Relaxed structures from a DFT study of an adatom of S on free-standing monolayer InSe

They can include metastable forms and reference structures, such as a clean host or a free molecule. Learned potentials proposed many of the starting structures, and made any amorphous part.

A slab (In72SSe72, charge +2), relaxed in HSE06:
145
Lattice="24.2335 0 0 -12.1167 20.9868 0 0 0 21" pbc="T T F"
Se 4.025 2.336 7.305
Se 8.053 2.345 7.275
Se 16.125 2.348 7.261
Se 12.091 2.358 7.271
Se 6.048 5.835 7.295
Se 10.069 5.847 7.263
Se 14.101 5.839 7.268
Se 0.019 9.32 7.327
Se 4.049 9.323 7.317
Se 8.068 9.334 7.297
Se 12.095 9.342 7.275
Se 16.151 9.34 7.288
Se -6.044 12.831 7.279
Se -2.007 12.818 7.281
Se 2.038 12.814 7.326
Se 10.086 12.836 7.309
Se 14.152 12.829 7.261
Se -8.069 16.317 7.289
Se -4.038 16.307 7.285
Se 12.13 16.326 7.349
Se -10.093 19.808 7.348
Se -6.055 19.807 7.261
Se -2.032 19.82 7.297
Se -0.001 2.29 7.405
Se -2.005 5.791 7.444
Se 2.03 5.801 7.368
Se 18.158 5.82 7.369
Se -4.023 9.33 7.359
Se 6.087 12.832 7.364
Se 0.009 16.307 7.364
Se 4.081 16.33 7.432
Se 8.111 16.344 7.404
Se 2.022 19.839 7.366
Se 20.182 2.267 7.479
Se 10.089 19.825 7.471
Se 6.108 19.862 7.472
In 4.074 0 8.544
In 8.05 0.017 8.521
In 12.075 0.045 8.527
In 10.062 3.527 8.526
In 14.104 3.518 8.532
In 12.076 7.011 8.526
In 16.091 7.016 8.527
In 14.111 10.508 8.521
In 18.156 10.52 8.542
In -8.073 13.987 8.54
In -4.027 13.981 8.548
In 12.136 13.96 8.543
In -6.055 17.487 8.54
In -2.05 17.49 8.541
In 16.145 0.067 8.583
In 2.039 3.468 8.62
In 6.047 3.51 8.554
In 18.107 3.474 8.582
In 0.047 7.01 8.597
In 4.064 6.998 8.584
In 8.065 7.003 8.55
In 20.181 6.999 8.571
In -1.984 10.514 8.57
In 2.048 10.48 8.584
In 6.069 10.476 8.584
In 10.084 10.497 8.554
In 0.002 13.947 8.57
In 4.052 13.949 8.598
In 8.11 13.99 8.622
In -10.061 17.468 8.59
In 2.018 17.498 8.573
In 22.227 3.443 8.655
In 6.109 17.504 8.655
In 10.15 17.468 8.657
In -12.072 20.948 8.658
In 8.121 20.956 8.801
In 4.151 -0.001 11.335
In 8.067 0.021 11.322
In 12.04 0.053 11.332
In 10.053 3.534 11.326
In 14.074 3.536 11.332
In 12.066 7.016 11.326
In 16.067 7.043 11.331
In 14.116 10.492 11.321
In 18.158 10.517 11.344
In 12.176 13.894 11.335
In -8.055 13.969 11.343
In -4.021 13.978 11.348
In -6.031 17.481 11.343
In -2.046 17.49 11.345
In 16.041 0.089 11.375
In 2.026 3.451 11.429
In 6.048 3.513 11.355
In 18.033 3.555 11.376
In 0.046 7.013 11.405
In 4.062 6.995 11.385
In 8.063 7.005 11.353
In 20.175 7.005 11.393
In -1.983 10.516 11.37
In 2.047 10.48 11.383
In 6.071 10.48 11.386
In 10.082 10.494 11.355
In 0.001 13.946 11.371
In 4.049 13.949 11.404
In 8.117 14.01 11.43
In -10.008 17.437 11.388
In 2.01 17.501 11.393
In 22.197 3.443 11.46
In 10.24 17.341 11.455
In 6.093 17.53 11.459
In -11.919 20.931 11.456
In 20.05 0.082 11.607
Se 4.07 2.308 12.639
Se 8.068 2.337 12.592
Se 12.067 2.367 12.587
Se -2.015 5.837 12.579
Se 2.036 5.809 12.636
Se 6.068 5.827 12.634
Se 10.078 5.842 12.606
Se 14.082 5.856 12.59
Se 18.098 5.898 12.565
Se -4.036 9.35 12.569
Se 0.013 9.339 12.642
Se 8.084 9.322 12.632
Se 12.11 9.333 12.592
Se 16.139 9.35 12.581
Se -6.034 12.822 12.611
Se -2.018 12.824 12.645
Se 2.019 12.81 12.644
Se 6.083 12.823 12.641
Se 10.133 12.812 12.636
Se 14.186 12.78 12.616
Se 12.264 16.164 12.65
Se -7.999 16.278 12.629
Se -4.025 16.304 12.605
Se -0.015 16.309 12.565
Se 4.036 16.315 12.592
Se -5.995 19.802 12.616
Se -2.045 19.826 12.573
Se 1.927 19.853 12.569
Se -0.013 2.27 12.698
Se 16.05 2.39 12.665
Se 20.05 2.506 12.672
Se 4.05 9.322 12.651
Se 8.122 16.365 12.7
Se -9.885 19.772 12.651
Se 5.837 19.856 12.679
S 10.972 19.314 12.927
Se 9.217 20.332 13.739

A slab (In72SSe72, charge -1, net moment 1 μB), relaxed in r2SCAN+rVV10:
145
Lattice="24.0428 0 0 -12.0214 20.8217 0 0 0 21" pbc="T T F"
Se 7.985 2.314 7.145
Se 12.002 2.316 7.131
Se 16.023 2.331 7.127
Se 9.995 5.79 7.141
Se 14.013 5.794 7.129
Se 12.007 9.263 7.149
Se 16.041 9.25 7.135
Se 14.039 12.72 7.143
Se -6.016 19.65 7.132
Se -2.016 19.657 7.133
Se 1.985 19.653 7.131
Se 3.97 2.318 7.174
Se -1.998 5.758 7.221
Se 1.994 5.763 7.22
Se 5.991 5.785 7.171
Se 18.044 5.78 7.161
Se -3.988 9.24 7.177
Se 0.016 9.245 7.193
Se 4.015 9.258 7.2
Se 8.002 9.262 7.178
Se -5.995 12.714 7.162
Se -1.98 12.715 7.173
Se 2.033 12.729 7.196
Se 9.998 12.735 7.188
Se 6.039 12.754 7.227
Se -8.008 16.177 7.16
Se -3.993 16.182 7.153
Se 0.025 16.19 7.174
Se 4.048 16.207 7.221
Se -10.034 19.637 7.204
Se -0.034 2.287 7.255
Se 20.049 2.276 7.293
Se 11.989 16.217 7.301
Se 6.022 19.669 7.269
Se 8.081 16.249 7.351
Se 9.989 19.677 7.371
In 15.99 0.022 8.419
In 5.981 3.462 8.437
In 9.997 3.469 8.408
In 14.016 3.473 8.401
In 7.999 6.94 8.437
In 12.009 6.941 8.409
In 16.027 6.934 8.411
In -6.003 10.397 8.431
In 10.012 10.417 8.446
In 14.033 10.402 8.409
In 12.033 13.848 8.447
In -8.004 13.871 8.438
In -3.991 13.874 8.435
In -6.004 17.344 8.423
In -1.992 17.352 8.424
In -8.018 20.809 8.424
In -4.022 20.812 8.409
In -0.012 20.818 8.404
In 1.971 3.44 8.504
In 18.014 3.467 8.454
In -0.005 6.934 8.485
In 3.998 6.937 8.47
In 20.037 6.927 8.465
In -1.992 10.404 8.456
In 2.011 10.415 8.47
In 6.016 10.427 8.474
In 0.017 13.881 8.455
In 4.023 13.898 8.493
In 8.038 13.901 8.536
In -9.982 17.34 8.492
In 2.023 17.366 8.456
In 22.037 3.46 8.553
In 6.018 17.374 8.56
In -11.996 20.807 8.615
In 10.058 17.417 8.692
In 7.983 20.818 8.705
In 11.985 0.002 11.188
In 15.935 0.044 11.189
In 5.977 3.459 11.221
In 9.99 3.47 11.191
In 13.996 3.484 11.185
In 17.988 3.494 11.231
In 7.996 6.937 11.222
In 12.002 6.938 11.192
In 16.02 6.936 11.194
In -6.001 10.397 11.216
In -1.99 10.408 11.241
In 10.01 10.408 11.231
In 14.052 10.364 11.192
In 12.09 13.749 11.215
In -7.991 13.859 11.225
In -3.984 13.874 11.219
In 0.019 13.885 11.239
In -5.983 17.343 11.21
In -1.987 17.354 11.208
In 2.023 17.374 11.245
In -8.019 20.802 11.199
In -4.026 20.813 11.193
In 1.948 3.411 11.293
In 22.018 3.484 11.34
In 0 6.943 11.268
In 3.992 6.932 11.255
In 20.028 6.936 11.252
In 2.014 10.421 11.254
In 6.017 10.431 11.26
In 4.028 13.908 11.277
In 8.053 13.933 11.32
In -9.951 17.327 11.272
In 6.036 17.425 11.342
In 11.737 20.745 11.434
In 10.192 17.309 11.508
In 20.23 0.016 11.55
Se 4.005 2.283 12.511
Se 7.999 2.306 12.472
Se 11.992 2.32 12.458
Se 15.966 2.347 12.492
Se 1.999 5.768 12.531
Se 6.007 5.771 12.507
Se 10.007 5.778 12.477
Se 14.003 5.794 12.465
Se 17.997 5.816 12.507
Se 8.016 9.241 12.512
Se 12.028 9.242 12.474
Se 16.042 9.232 12.487
Se -4.002 9.263 12.508
Se 0.012 9.269 12.53
Se 4.014 9.255 12.525
Se 14.095 12.632 12.508
Se -5.98 12.707 12.49
Se -1.987 12.726 12.507
Se 2.015 12.734 12.529
Se 6.029 12.738 12.55
Se 10.052 12.696 12.539
Se -7.936 16.156 12.518
Se -3.977 16.188 12.486
Se 0.008 16.203 12.498
Se -9.982 19.661 12.47
Se -6.001 19.653 12.482
Se -2.027 19.668 12.476
Se 1.933 19.689 12.499
Se 5.854 19.76 12.495
Se -0.04 2.31 12.632
Se 19.953 2.46 12.594
Se -2.007 5.835 12.561
Se 12.217 15.972 12.557
Se 4.005 16.212 12.554
Se 8.043 16.236 12.626
S 10.877 19.05 13.245
Se 8.905 19.785 13.873

A slab (In72SSe72, charge -1, net moment 1 μB), relaxed in r2SCAN+rVV10:
145
Lattice="24.0428 0 0 -12.0214 20.8217 0 0 0 21" pbc="T T F"
Se 7.977 2.321 7.202
Se 11.992 2.316 7.175
Se 16.011 2.318 7.164
Se 20.033 2.333 7.165
Se -1.991 5.776 7.199
Se 6.001 5.77 7.246
Se 9.999 5.788 7.2
Se 14.003 5.792 7.172
Se 18.021 5.794 7.163
Se -3.995 9.249 7.168
Se 0.016 9.241 7.208
Se 4.021 9.249 7.223
Se 8.022 9.264 7.227
Se 12.009 9.265 7.207
Se 16.014 9.264 7.181
Se -5.999 12.72 7.175
Se -1.991 12.715 7.193
Se 2.025 12.718 7.203
Se 6.038 12.733 7.226
Se 14.003 12.737 7.22
Se -4.001 16.179 7.187
Se 0.012 16.185 7.183
Se 4.031 16.193 7.205
Se -6.032 19.643 7.237
Se -2.013 19.653 7.163
Se 1.988 19.66 7.163
Se 5.991 19.655 7.163
Se 0.015 2.268 7.341
Se 3.972 2.293 7.287
Se 2.007 5.761 7.251
Se 10.045 12.758 7.258
Se -8.051 16.218 7.332
Se 8.055 16.21 7.252
Se 10.032 19.673 7.311
Se 12.088 16.253 7.389
Se -10.053 19.678 7.416
In 16.015 -0.002 8.435
In 14.005 3.471 8.439
In 18.024 3.474 8.436
In 16.016 6.942 8.442
In 20.035 6.933 8.446
In -6.003 10.401 8.441
In -0.018 20.815 8.44
In 19.995 0.022 8.453
In 5.98 3.448 8.529
In 9.989 3.465 8.466
In 22.024 3.464 8.496
In 0.001 6.929 8.499
In 4.001 6.937 8.514
In 8.005 6.942 8.497
In 12.007 6.943 8.467
In -1.997 10.399 8.463
In 2.013 10.406 8.486
In 6.017 10.418 8.499
In 10.022 10.43 8.503
In 14.019 10.419 8.478
In 16.038 13.85 8.478
In -3.999 13.873 8.468
In 0.013 13.876 8.465
In 4.022 13.884 8.484
In 8.028 13.9 8.523
In -5.977 17.34 8.516
In -1.999 17.346 8.453
In 2.013 17.354 8.454
In 6.029 17.368 8.488
In -4.014 20.813 8.455
In 2.001 3.465 8.588
In 12.043 13.903 8.569
In 10.022 17.376 8.597
In -7.993 20.815 8.648
In -9.978 17.416 8.734
In 11.989 20.814 8.765
In 15.987 0.004 11.219
In 19.935 0.046 11.222
In 13.996 3.472 11.222
In 18.005 3.485 11.221
In 16.009 6.939 11.225
In 20.029 6.934 11.229
In -5.984 10.362 11.224
In -1.996 10.399 11.247
In 16.096 13.746 11.245
In 0.019 13.878 11.248
In -1.979 17.346 11.24
In 2.016 17.357 11.238
In -4.019 20.808 11.231
In -0.025 20.816 11.224
In 5.963 3.429 11.317
In 9.984 3.462 11.251
In 22.001 3.488 11.273
In -0.008 6.94 11.285
In 4.007 6.95 11.298
In 8.001 6.941 11.281
In 12.003 6.939 11.251
In 2.014 10.412 11.271
In 6.02 10.426 11.283
In 10.023 10.434 11.289
In 14.017 10.41 11.263
In -3.986 13.862 11.255
In 4.023 13.888 11.268
In 8.031 13.91 11.308
In -5.944 17.327 11.294
In 6.026 17.375 11.277
In 1.982 3.494 11.375
In 12.055 13.934 11.353
In 10.034 17.428 11.379
In -8.309 20.776 11.463
In 0.183 0.008 11.616
In -9.848 17.307 11.551
Se 8.01 2.289 12.542
Se 12.004 2.309 12.503
Se 15.998 2.322 12.49
Se 19.973 2.346 12.529
Se -2.037 5.815 12.542
Se 10.013 5.775 12.535
Se 14.013 5.78 12.509
Se 18.009 5.796 12.5
Se -3.993 9.231 12.52
Se 12.021 9.243 12.542
Se 16.034 9.243 12.507
Se 0.003 9.267 12.54
Se -5.941 12.632 12.538
Se -1.976 12.71 12.521
Se 2.016 12.73 12.537
Se -3.932 16.16 12.548
Se 0.025 16.191 12.516
Se 4.01 16.205 12.529
Se -5.99 19.661 12.493
Se -2.002 19.656 12.513
Se 1.974 19.671 12.506
Se 5.933 19.691 12.531
Se 9.839 19.756 12.538
Se -0.072 2.463 12.641
Se 2.001 5.844 12.595
Se 6.01 5.781 12.56
Se 4.018 9.275 12.559
Se 8.02 9.261 12.554
Se 6.017 12.736 12.56
Se 10.031 12.738 12.581
Se 14.057 12.698 12.571
Se -7.813 15.97 12.586
Se 8.004 16.211 12.587
Se 3.979 2.337 12.66
Se 12.039 16.233 12.661
Se -9.204 19.092 13.431
S -11.233 19.799 13.837

A slab (In72SSe72, charge -1, net moment 1 μB), relaxed in r2SCAN+rVV10:
145
Lattice="24.0428 0 0 -12.0214 20.8217 0 0 0 21" pbc="T T F"
Se 7.995 2.321 7.148
Se 12.003 2.318 7.131
Se 16.006 2.309 7.128
Se 9.997 5.801 7.142
Se 14.009 5.799 7.133
Se 18.028 5.806 7.133
Se 12.002 9.279 7.147
Se 16.024 9.269 7.136
Se 14.03 12.737 7.134
Se -6.004 19.654 7.14
Se -1.999 19.654 7.138
Se 3.984 2.326 7.181
Se -1.998 5.742 7.223
Se 1.987 5.745 7.227
Se 5.993 5.792 7.177
Se -3.995 9.234 7.179
Se 0.005 9.227 7.201
Se 4.001 9.246 7.204
Se 7.997 9.271 7.175
Se -5.997 12.716 7.157
Se -1.989 12.707 7.18
Se 2.013 12.714 7.201
Se 6.017 12.743 7.226
Se 9.989 12.754 7.177
Se -8 16.195 7.16
Se -3.994 16.184 7.165
Se 0.015 16.183 7.183
Se 4.024 16.2 7.226
Se 12.03 16.225 7.208
Se 2.005 19.654 7.164
Se -0.019 2.226 7.346
Se 20.033 2.305 7.256
Se 8.015 16.236 7.26
Se -10.059 19.681 7.292
Se 6.04 19.668 7.287
Se 9.981 19.688 7.368
In 4.034 0.007 8.439
In 12.021 0.004 8.414
In 5.997 3.472 8.443
In 10.007 3.481 8.41
In 14.014 3.477 8.402
In 17.992 3.491 8.417
In 8.002 6.954 8.438
In 12.008 6.959 8.41
In 16.02 6.952 8.407
In 10.006 10.439 8.44
In 14.02 10.429 8.412
In 18.032 10.4 8.429
In -8.009 13.878 8.425
In -3.998 13.87 8.441
In 12.025 13.891 8.425
In -6.002 17.348 8.437
In -1.994 17.35 8.436
In -4.001 20.819 8.408
In 16.017 0.015 8.453
In 1.993 3.438 8.53
In -0.011 6.918 8.495
In 3.991 6.927 8.476
In 20.028 6.915 8.459
In -2 10.394 8.462
In 1.998 10.402 8.477
In 6.004 10.42 8.476
In 0.006 13.873 8.465
In 4.004 13.888 8.493
In 8.019 13.923 8.508
In -9.992 17.33 8.489
In 2.009 17.356 8.472
In 22.017 3.449 8.556
In 10.035 17.345 8.611
In 6.011 17.359 8.554
In 20.007 0.036 8.7
In 11.979 20.751 8.686
In 4.149 0.008 11.207
In 8.062 0 11.191
In 12.015 0.009 11.197
In 15.981 0.024 11.23
In 6.005 3.479 11.227
In 10.006 3.489 11.193
In 13.995 3.487 11.187
In 17.945 3.523 11.187
In 20.022 6.909 11.248
In 8.004 6.959 11.223
In 12.003 6.965 11.193
In 16.004 6.969 11.191
In -2.003 10.39 11.246
In 10.005 10.446 11.224
In 14.018 10.431 11.196
In 18.033 10.393 11.213
In -7.998 13.861 11.212
In -3.995 13.864 11.224
In 0.003 13.87 11.249
In 12.031 13.895 11.2
In -5.985 17.341 11.225
In -1.992 17.349 11.22
In 1.972 3.409 11.314
In 21.979 3.407 11.338
In -0.019 6.907 11.279
In 3.988 6.925 11.261
In 1.994 10.395 11.261
In 6.004 10.428 11.26
In 3.999 13.879 11.276
In 8.031 13.959 11.297
In -9.966 17.308 11.269
In 1.998 17.359 11.258
In 5.981 17.366 11.341
In 9.94 17.626 11.429
In 8.094 20.649 11.547
In -11.906 20.687 11.502
Se 4.044 2.298 12.533
Se 8.023 2.314 12.472
Se 11.997 2.328 12.467
Se 15.965 2.348 12.491
Se 19.87 2.399 12.5
Se 1.996 5.758 12.549
Se 6.018 5.787 12.512
Se 10.013 5.796 12.479
Se 13.999 5.804 12.46
Se 17.971 5.826 12.499
Se -4.016 9.239 12.503
Se -0.007 9.236 12.535
Se 4.005 9.245 12.53
Se 8.019 9.263 12.51
Se 12.015 9.271 12.475
Se 16.008 9.27 12.48
Se -5.996 12.701 12.49
Se -2.003 12.707 12.514
Se 1.992 12.705 12.537
Se 6.017 12.736 12.538
Se 10.038 12.743 12.514
Se 14.035 12.722 12.484
Se -7.947 16.147 12.518
Se -3.983 16.177 12.494
Se -0.011 16.186 12.515
Se 12.04 16.167 12.469
Se -5.905 19.651 12.504
Se -1.984 19.665 12.489
Se 1.952 19.68 12.511
Se -0.027 2.264 12.618
Se -2.025 5.771 12.554
Se 3.957 16.173 12.567
Se 7.993 16.235 12.631
Se -9.734 19.61 12.553
Se 5.838 19.665 12.596
S 10.966 19.222 13.236
Se 9.35 20.566 13.872

A slab (In72SSe72, charge -1, net moment 1 μB), relaxed in HSE06:
145
Lattice="24.2335 0 0 -12.1167 20.9868 0 0 0 21" pbc="T T F"
Se 8.047 2.338 7.228
Se 12.093 2.333 7.202
Se 16.142 2.335 7.193
Se 20.195 2.347 7.202
Se -2.005 5.822 7.229
Se 10.082 5.835 7.226
Se 14.118 5.837 7.2
Se 18.168 5.839 7.193
Se -4.024 9.322 7.198
Se 0.019 9.317 7.237
Se 12.107 9.337 7.235
Se 16.145 9.336 7.208
Se -6.042 12.819 7.202
Se -2.002 12.815 7.221
Se 2.043 12.819 7.232
Se 14.119 12.835 7.247
Se -4.026 16.304 7.212
Se 0.017 16.313 7.211
Se 4.065 16.321 7.235
Se -6.064 19.793 7.246
Se -2.022 19.808 7.192
Se 2.009 19.815 7.193
Se 6.045 19.812 7.199
Se 4.009 2.321 7.303
Se 2.025 5.812 7.279
Se 6.052 5.819 7.269
Se 4.055 9.325 7.25
Se 8.086 9.338 7.254
Se 6.086 12.834 7.256
Se 10.124 12.856 7.286
Se 8.118 16.338 7.285
Se 0.016 2.287 7.375
Se -8.109 16.341 7.354
Se 12.181 16.377 7.413
Se -10.125 19.827 7.435
Se 10.115 19.83 7.352
In 16.145 -0.002 8.444
In 14.12 3.498 8.446
In 18.168 3.501 8.445
In 16.146 6.996 8.449
In -6.048 10.483 8.448
In -0.013 20.981 8.447
In 20.158 0.021 8.474
In 6.032 3.478 8.529
In 10.073 3.493 8.47
In 22.2 3.495 8.508
In -4.037 6.989 8.454
In 0.003 6.986 8.506
In 4.037 6.994 8.518
In 8.072 6.998 8.501
In 12.105 6.997 8.472
In -2.01 10.482 8.471
In 2.032 10.49 8.494
In 6.067 10.501 8.507
In 10.103 10.51 8.51
In 14.133 10.499 8.484
In -4.027 13.982 8.473
In 0.016 13.986 8.473
In 4.056 13.994 8.494
In 8.093 14.009 8.532
In 16.17 13.958 8.484
In -6.021 17.479 8.513
In -2.011 17.483 8.459
In 2.031 17.491 8.463
In 6.077 17.504 8.499
In -4.043 20.975 8.459
In 2.023 3.495 8.59
In 12.14 14.01 8.571
In 10.104 17.51 8.606
In -8.045 20.981 8.634
In -10.054 17.546 8.729
In 12.103 20.975 8.767
In 16.116 0.003 11.242
In 14.111 3.499 11.243
In 18.149 3.511 11.244
In 16.14 6.993 11.246
In -6.032 10.449 11.246
In -0.022 20.981 11.245
In 20.097 0.039 11.258
In 6.02 3.469 11.331
In 10.069 3.489 11.268
In 22.172 3.53 11.3
In -0.005 6.999 11.306
In 4.042 7.007 11.317
In 8.07 6.999 11.3
In 12.103 6.992 11.271
In 20.188 6.996 11.252
In -2.009 10.484 11.269
In 2.032 10.497 11.293
In 6.069 10.507 11.305
In 10.103 10.511 11.309
In 14.132 10.488 11.283
In 16.224 13.859 11.268
In -4.015 13.971 11.274
In 0.02 13.988 11.271
In 4.054 13.997 11.292
In 8.094 14.016 11.331
In -5.991 17.465 11.306
In -1.995 17.483 11.26
In 2.031 17.494 11.262
In 6.07 17.51 11.303
In -4.05 20.971 11.25
In 2.004 3.52 11.389
In 12.146 14.026 11.369
In 10.11 17.558 11.402
In -8.342 20.954 11.468
In 0.141 0.028 11.629
In -9.934 17.419 11.557
Se 8.077 2.309 12.534
Se 12.103 2.327 12.502
Se 16.126 2.34 12.492
Se 20.134 2.366 12.532
Se 10.096 5.82 12.531
Se 14.127 5.825 12.508
Se 18.155 5.841 12.5
Se -2.052 5.872 12.546
Se -4.026 9.311 12.52
Se 0.005 9.343 12.541
Se 12.12 9.315 12.54
Se 16.165 9.315 12.507
Se -5.988 12.737 12.539
Se -1.991 12.812 12.522
Se 2.032 12.831 12.539
Se -3.966 16.289 12.543
Se 0.024 16.32 12.517
Se 4.039 16.331 12.532
Se -6.033 19.813 12.494
Se -2.015 19.812 12.51
Se 1.992 19.826 12.508
Se 5.978 19.843 12.537
Se -0.072 2.495 12.64
Se 6.063 5.835 12.559
Se 2.02 5.889 12.59
Se 4.05 9.349 12.56
Se 8.086 9.334 12.555
Se 6.065 12.835 12.562
Se 10.109 12.831 12.582
Se 14.17 12.794 12.568
Se -7.877 16.105 12.584
Se 8.065 16.335 12.59
Se 9.916 19.899 12.555
Se 4.023 2.367 12.653
Se 12.133 16.341 12.652
Se -9.297 19.241 13.393
S -11.312 19.961 13.808

A slab (In72SSe72, charge -2), relaxed in r2SCAN+rVV10:
145
Lattice="24.0428 0 0 -12.0214 20.8217 0 0 0 21" pbc="T T F"
Se 16.012 2.32 7.042
Se 20.039 2.331 7.039
Se 18.02 5.796 7.038
Se -4.001 9.26 7.046
Se 1.986 19.667 7.048
Se 5.989 19.66 7.038
Se 0.021 2.283 7.134
Se 3.967 2.293 7.115
Se 7.973 2.315 7.081
Se 11.992 2.317 7.057
Se -1.997 5.789 7.065
Se 2.008 5.774 7.114
Se 6.005 5.778 7.108
Se 10.001 5.788 7.076
Se 14.004 5.792 7.054
Se 0.013 9.258 7.076
Se 4.022 9.264 7.089
Se 8.026 9.271 7.102
Se 12.013 9.268 7.092
Se 16.012 9.269 7.067
Se -6.009 12.735 7.066
Se -1.999 12.727 7.077
Se 2.022 12.729 7.08
Se 6.042 12.742 7.104
Se 14.004 12.747 7.113
Se 10.054 12.768 7.143
Se -4.011 16.186 7.076
Se 0.008 16.193 7.062
Se 4.028 16.199 7.078
Se 8.061 16.213 7.13
Se -6.038 19.644 7.076
Se -2.02 19.66 7.053
Se 10.033 19.67 7.124
Se -8.08 16.251 7.275
Se 12.118 16.279 7.319
Se -10.063 19.719 7.38
In 16.022 -0.001 8.316
In 20.034 0.002 8.314
In -1.975 3.451 8.341
In 9.976 3.46 8.342
In 14.006 3.467 8.319
In 18.037 3.469 8.308
In -4.006 6.936 8.318
In 12.005 6.942 8.346
In 16.02 6.942 8.322
In -6.005 10.414 8.324
In -1.999 10.407 8.339
In 0.009 13.886 8.344
In -2.008 17.352 8.335
In 2.011 17.359 8.332
In -4.056 20.798 8.337
In -0.026 20.816 8.326
In 1.994 3.441 8.422
In 5.945 3.436 8.38
In 0.003 6.934 8.359
In 4.001 6.941 8.373
In 8.001 6.942 8.367
In 2.013 10.412 8.356
In 6.018 10.425 8.371
In 10.024 10.44 8.383
In 14.019 10.431 8.365
In -8.012 13.876 8.378
In -4.008 13.889 8.358
In 4.024 13.892 8.36
In 8.035 13.913 8.404
In -5.984 17.384 8.406
In 6.035 17.372 8.358
In 12.048 13.926 8.465
In 10.03 17.419 8.466
In 4.07 0.022 8.625
In 23.942 0.048 8.733
In -9.983 17.495 8.717
In 16.011 0 11.099
In 20.031 0.013 11.09
In 9.967 3.449 11.125
In -1.992 3.452 11.123
In 13.999 3.463 11.102
In 18.027 3.47 11.091
In -0.007 6.941 11.143
In 7.994 6.933 11.15
In 12.001 6.932 11.129
In 16.017 6.931 11.105
In 20.039 6.926 11.1
In -5.98 10.365 11.107
In -1.996 10.404 11.123
In 2.015 10.415 11.141
In 16.093 13.755 11.143
In -3.995 13.876 11.145
In 0.016 13.886 11.128
In 4.026 13.896 11.144
In -1.989 17.352 11.122
In 2.017 17.362 11.116
In 6.036 17.379 11.147
In -4.107 20.783 11.12
In -0.04 20.814 11.109
In 5.925 3.402 11.169
In 1.983 3.487 11.222
In 4.012 6.952 11.155
In 6.021 10.43 11.155
In 10.021 10.434 11.167
In 14.018 10.413 11.15
In 8.04 13.919 11.188
In 12.056 13.938 11.246
In -5.96 17.363 11.189
In 10.051 17.45 11.253
In -8.567 20.709 11.436
In -9.849 17.365 11.558
In -11.603 20.805 11.619
Se 7.988 2.287 12.402
Se 12 2.31 12.381
Se 16.009 2.322 12.366
Se 20.002 2.334 12.377
Se -2.028 5.8 12.393
Se 6.005 5.773 12.416
Se 10.008 5.769 12.406
Se 14.015 5.775 12.385
Se 18.019 5.785 12.372
Se 2.004 5.851 12.441
Se -3.989 9.225 12.394
Se 12.02 9.237 12.42
Se 16.038 9.236 12.386
Se 0.004 9.269 12.408
Se 4.019 9.278 12.426
Se 8.017 9.256 12.425
Se -5.938 12.626 12.428
Se -1.977 12.714 12.398
Se 2.018 12.734 12.409
Se 6.019 12.74 12.432
Se -3.936 16.17 12.433
Se 0.025 16.199 12.395
Se 4.014 16.212 12.403
Se -6.076 19.672 12.402
Se -2.03 19.665 12.383
Se 1.98 19.677 12.38
Se 5.973 19.697 12.391
Se 9.929 19.757 12.432
Se 3.962 2.342 12.526
Se -0.046 2.48 12.542
Se 10.026 12.729 12.466
Se 14.056 12.691 12.467
Se -7.79 15.963 12.489
Se 8.008 16.219 12.459
Se 12.008 16.212 12.564
Se -9.263 18.947 13.619
S -11.26 19.735 13.962
